DFT results

Rh2P (110) on top of AlN (11-20) by r2SCAN+rVV10 (remark: this method failed a lab check: work of separation) → interface separation energy 2.00 J/m^2
TaC (100) on top of WSi2 (001) by r2SCAN+rVV10 → interface separation energy 3.81 J/m^2, shortest film–substrate distance 1.87 Å, contact potential difference (CPD) -0.90 eV
MgF2 (110) on top of ZrS2 (0001) by r2SCAN+rVV10 → interface separation energy 0.23 J/m^2, shortest film–substrate distance 2.88 Å, interface dipole 0.11 eV
cubic CdS (110) on top of ScAlO3 (100) by r2SCAN+rVV10 → interface separation energy 0.69 J/m^2, shortest film–substrate distance 2.18 Å, interface dipole 0.75 eV
Pt(001) on LiTaO3(10−10) (lithium niobate structure) by r2SCAN+rVV10 (remark: this method failed a lab check: a work of adhesion's change between two substrates) → work of interfacial separation per unit area 1.24 J/m^2, effective work of adhesion min(W_sep, 2γ_metal) 1.24 J/m^2, contact angle θ 120 deg
Pb (111) in contact with Ni2B (101) by r2SCAN+rVV10 → work of interfacial separation per unit area 2.29 J/m^2, effective work of adhesion min(W_sep, 2γ_metal) 0.93 J/m^2, contact angle θ 0 deg, interface distance d_int 1.82 Å
PtGe (001) on top of SrRuO3 (010) by r2SCAN+rVV10 → interface separation energy 2.07 J/m^2, shortest film–substrate distance 1.79 Å, contact potential difference (CPD) -0.02 eV
Ho (0001) on top of TaB2 (0001) by r2SCAN+rVV10 → interface separation energy 4.63 J/m^2, shortest film–substrate distance 2.57 Å, contact potential difference (CPD) -2.91 eV